DFT-PBEsol predicts that Cu2 N1 Na1 (P4/mmm, no. 123) (remark: doubtful: the cell and its end members may not have kept one structure) has an alloy formation enthalpy from the Pm-3m parent compounds Cu3N and Na3N of -175.5 meV per atom.